Simulation summary

| crystal | space group | case | method | remark | result |
|---|---|---|---|---|---|
| hafnium germanate (HfGeO<sub>4</sub>) | I4<sub>1</sub>/a, tetragonal | Mn replacing Hf (MnHf), 1-in-4 replacement | r2SCAN meta-GGA | - | total spin magnetic moment of the cell 3 μ_B; max. atomic spin moment m<sub>s</sub> 2.803 μ_B |
| ScIn<sub>2</sub>Ga<sub>3</sub>N<sub>6</sub> | P3m1, trigonal | Ge replacing N (GeN) (next to 3 Ga and 1 Sc), 1-in-24 replacement | r²SCAN+D3(BJ)-ATM | doubtful | total spin magnetic moment of the cell 0.000 μ_B; max. atomic spin moment m<sub>s</sub> 0.000 μ_B |
| Cs2VBr6 | Fm-3m | Pb substituting for V, 1 in 4 | N12-SX | - | total spin magnetic moment of the cell 3 μ_B; max. atomic spin moment m<sub>s</sub> 0.976 μ_B |
| lithium niobite (LiNbO<sub>2</sub>) | - | W replacing Li (WLi), 1-in-8 replacement | optB86b-vdW | - | total spin magnetic moment of the cell 0.999 μ_B; max. atomic spin moment m<sub>s</sub> 0.793 μ_B |
| KYSiS<sub>4</sub> | P2<sub>1</sub>, monoclinic | Zr replacing Y (ZrY), 1-in-4 replacement | DFT-LDA | - | total spin magnetic moment of the cell 0.999 μ_B; max. atomic spin moment m<sub>s</sub> 0.512 μ_B |
| post-perovskite MgGeO3 | Cmcm | Ag substituting for Mg, 1 in 6 | DFT (PBEsol) | - | total spin magnetic moment of the cell 1 μ_B; max. atomic spin moment m<sub>s</sub> 0.411 μ_B |
| YSc<sub>6</sub>InN<sub>8</sub> | P4/mmm, tetragonal | neutral Sc vacancy (VSc) (site 3 of 3), 32 atoms/cell | r2SCAN meta-GGA | doubtful: the moment doesn't fit the electron count, so bands are partly filled on this k-mesh | total spin magnetic moment of the cell 2.482 μ_B; max. atomic spin moment m<sub>s</sub> 0.263 μ_B |
| Ti4Pt4GeSi3 | I-42m | neutral Ti-on-Pt antisite, 24-atom cell | r2SCAN meta-GGA | - | total spin magnetic moment of the cell 4 μ_B; max. atomic spin moment m<sub>s</sub> 1.229 μ_B |
| CaI2 | R-3m | Se substituting for I, 1 in 24 | DFT-LDA | - | total spin magnetic moment of the cell 1 μ_B |
| Cs<sub>2</sub>LiAlCl<sub>6</sub> | P-3m1, trigonal | Sn replacing Al (SnAl), dopant: Sn, 25% | BLYP | - | total spin magnetic moment of the cell 1 μ_B; max. atomic spin moment m<sub>s</sub> 0.295 μ_B |
| Ag<sub>2</sub>AlBSe<sub>4</sub> | I-4, tetragonal | Br replacing Se (BrSe), 1-in-16 replacement | r2SCAN meta-GGA | - | total spin magnetic moment of the cell 1 μ_B; max. atomic spin moment m<sub>s</sub> 0.261 μ_B |
| MgCdZnO<sub>3</sub> | P6<sub>3</sub>mc, hexagonal | neutral Zn vacancy (VZn), 48 atoms/cell | PBEsol+SOC | doubtful: the moment doesn't fit the electron count, so bands are partly filled on this k-mesh | total spin magnetic moment of the cell 1.672 μ_B; max. atomic spin moment m<sub>s</sub> 0.378 μ_B; maximum on-site orbital magnetic moment (absolute value) 0.007 μ_B |